Computed values

DFT-r2SCAN gives Fe2Mn (I4_1/amd) a states at the Fermi level per eV per atom of its element (Mn 3d) of 0.20 and a states at the Fermi level per eV per atom of its element (Fe 3d) of 0.31.